Calculations on Te on Ge's site in diamond-cubic Ge (space group Fd-3m) (neutral) with PBEsol (partly with r2SCAN force constants) + T-matrix and Boltzmann transport (remark: the same calculation in r2SCAN missed its lab check; from a small supercell, whose images affect the defect strongly; the host's gap nearly or wholly closes in this functional; the force constants are rough) yield a 300 K lattice thermal conductivity at a defect density of 1E17 cm-3 of 49.9 W m-1 K-1, a lattice component of the thermal conductivity at 300 K with 1 × 10¹⁸ defects per cm³ of 49.5 W m-1 K-1, a κ_ph (T = 300 K, n_def = 1 × 10¹⁹ cm⁻³) of 46.6 W m-1 K-1, a lattice contribution to the thermal conductivity at 300 K with 1 × 10²⁰ defects per cm³ of 33.8 W m-1 K-1 and a phononic thermal conductivity at 300 K with 1 × 10²¹ defects per cubic centimetre of 14.9 W m-1 K-1.

Calculations on SiGe:Zn (F-43m, N_Zn = 7.3×10²⁰ cm⁻³, 3.12% of Si sites) (non-SOC calculation, ordered alloy host at its undoped r2SCAN lattice constants, periodic neutral impurity array) with LAK on r2SCAN geometries (remark: not checked against measurements) yield a number of free holes per dopant atom of 2.

With GGA-PBEsol, we obtain for Al at the Ir(111)/Ti(0001) coincidence interface (A = 1.02 nm² per solute, coincidence lattice of 16:13 surface meshes, azimuthal rotation 13.9°, Ti strained by 2.7% and 2.7%) (remark: the same calculation in r2SCAN missed its lab check; an idealized interface, with no sites tried inside the Ti; the interface's composition is only metastable; a lower structure may exist; the conductor would break within itself first) a ΔW_sep per solute atom (Rice-Wang), solute on the Ir fracture surface, negative for embrittlement of -0.54 eV.

With LAK on r2SCAN geometries, we obtain for an In atom (bonded to 6 O; 2.51 Å from the defect) at an O vacancy with one H 4.1 Å away (charge -1; as H on metal; the missing O was bonded to 2 In and 2 Zn; the metals nearest to the vacant site are Zn at 1.6 Å, In at 1.8 Å, In at 2.5 Å, In at 3.1 Å and Zn at 3.3 Å) in amorphous In-Zn oxide (In:Zn = 1:1) (remark: such values missed their lab check, which had only other elements; a learned potential made the glass; metals trap two of the electrons, and in HSE06 such forms are almost never as stable as charge +1) a ¹¹⁵In quadrupole coupling C_Q (eQV_zz/h) of 117 MHz.

With GGA-PBEsol, we obtain for the band of the Si-C stretch of CH3 bonded to Si (mixed with the rock of CH3 bonded to Si; the higher in wavenumber of 2 such; one mode per cell) at the reacting site after the step SiMe3* → SiMe2* + Me* (earlier: SiMe3(NMe2) dissociates at its bond to NMe2) on clean Ru(0001) (slab model with a cell area of 1.0 nm²) (remark: such values missed their lab check in r2SCAN+rVV10; the product may have lower forms) a band position (harmonic approximation) of 637 1/cm.

Calculations on Sr on Hf's site next to interstitial H in HfZrO4 (space group Pc) (polar orthorhombic phase, Hf and Zr in alternate (001) planes, charge 0, spin 1/2, about C1 symmetry, nucleus: O with 2 Hf at 2.04 to 2.14 Å and 1 Zr at 2.17 Å, 4.56 Å from the atom with the most spin) with DD-PBE0 on HSE06 geometries (remark: this charge is never the stable one) yield a ¹⁷O Fermi contact term of -2.86 MHz, an axial component of the ¹⁷O hyperfine tensor, (A∥ − A_iso)/2 of -3.28 MHz, a ¹⁷O quadrupolar coupling constant C_Q of 1.50 MHz and a spin-up minus spin-down electron count in the atom's Voronoi cell of 0.018 electrons.

Calculations on O at an interstitial site in amorphous In-Ga-Zn oxide (In:Ga:Zn = 10:1:1 at. ratio) (site hosting a peroxo group at defect charge 0, one O having In and Ga neighbors at 2.12 and 2.15 Å respectively, its partner two In at 2.17 and 2.18 Å) with r²SCAN (remark: a learned potential made the glass; not checked against measurements, and a related check on crystals missed; one site in one model; includes a lasting rearrangement of the glass) yield a transition level (2−/0) above E_v of 0.40 eV.

Calculations on the band of the Si-H stretch of SiH bonded to three Si (one mode per cell) beside the reacting site before the step SiH2Cl2(g) → SiH2Cl* + Cl* (at two neighbouring top atoms (bare Si and bare Si)) on otherwise hydrogen-terminated Si(111) surface (slab model with a cell area of 1.2 nm²) with rev-vdW-DF2 yield a band position (harmonic approximation) of 2072 1/cm.

With LAK on r2SCAN geometries, we obtain for an O atom (bonded to 3 Ga; 2.46 Å from the defect) at an O vacancy holding two H (charge 0; as two H on metals; the missing O was bonded to 3 Ga; nearest metals Ga at 1.6 Å, Ga at 2.0 Å, Ga at 2.1 Å, Ga at 3.0 Å and Ga at 3.6 Å) in Ga2O3 with an amorphous structure (remark: such values missed their lab check; a learned potential made the glass) a C_Q (e²qQ/h) of ¹⁷O of 5.26 MHz.

Calculations on interstitial Ir (Ir_i) diffusion in cubic tantalum (space group Im-3m) with RPBE on r2SCAN geometries (remark: not checked against measurements) yield a highest saddle-point energy along the Ir diffusion path relative to bulk Ir of 2.65 eV.

Calculations on interstitial W in cubic La2O3 (space group Ia-3) with DD-RSH-CAM yield a nearest-neighbour W–O distance, charge state 0 of 2.33 angstrom.

With r²SCAN, we obtain for a V_N–H complex near the Al2SiO5/GaN(0001) interface (N-face GaN(000-1)/Al2SiO5, interface no. 2, 0.8 Å on the GaN side) (remark: one site in one model; includes a wider rearrangement of the stack; the passivant doesn't stay bonded at the defect; its depth differs with its charge; not checked against measurements) a passivation reaction energy relative to H2 molecules, with the Fermi level at GaN midgap (negative if exothermic) of -0.34 eV.

With rev-vdW-DF2, we obtain for B out-diffusion at the Al/Co-terminated CoAl(110) surface (from the preferred subsurface site in the top 2.15 Å to the preferred adsorption site, at 1.5 B atoms per nm²) (remark: not checked against measurements; run without spin, though it may be magnetic; a host atom moved far off its site) an E_a (overall, without ZPE) of 1.06 eV, a barrier zero-point correction ΔZPE of 0 eV and a pre-exp. factor (300 °C) of 4.8e+12 s⁻¹.

Calculations on ZrF4 + TiCl4 → ZrClF3 + TiCl3F (gas-phase ligand exchange) with collision-limit rate theory on PW6B95-D3(BJ)//ωB97X-D3(BJ) (remark: not checked against measurements; no saddle was found, and the real rate may be far lower) yield a log10 of an upper limit on the rate constant (cm³ molecule⁻¹ s⁻¹) at 100 °C in the high-pressure limit of -9.7, a log10 of an upper limit on the rate constant (cm³ molecule⁻¹ s⁻¹) at 200 °C in the high-pressure limit of -9.6, a log10 of an upper limit on the rate constant (cm³ molecule⁻¹ s⁻¹) at 300 °C in the high-pressure limit of -9.6 and a log10 of an upper limit on the rate constant (cm³ molecule⁻¹ s⁻¹) at 400 °C in the high-pressure limit of -9.5.

Calculations on the etch step (*N)2(*NH)SiCl + HF(g) + H2O(g) → (*N)2SiClF + *NH2 + H2O(g) (HF breaking the Si-N back bond (to *NH), with H2O as the proton's relay) on β-Si3N4(0001) at surface densities of 6.0 Cl nm⁻² and 6.0 NH nm⁻² (lateral cell size: 1.50 nm²) with r2SCAN+rVV10 yield a vibrational zero-point correction to ΔE‡ with respect to the pre-reaction adsorption complex of 0.01 eV, a zero-point correction to the barrier measured from the separated reactants of 0.16 eV and a zero-point contribution to the pre-reaction co-adsorption energy of the two molecules of 0.15 eV.

With r²SCAN, we obtain for the W_Hf–Si_Hf pair in m-hafnia (spin magnetic moments of 1 and 2 μB in charge states +1 and 0, respectively, metastable in charge state +1) (remark: the carrier changes its orbital on the way; the host also self-traps holes; such barriers missed their lab check, and real ones can be far lower) a Marcus barrier for hole capture in charge state 0 of 1.00 eV.